Crystal	Space group	System	Method	Lowest optical phonon at the zone centre (negative if imaginary) [cm⁻¹]
SrAlO3	No. 221	[110]–[001] shear strain: +3%	r2SCAN	192.6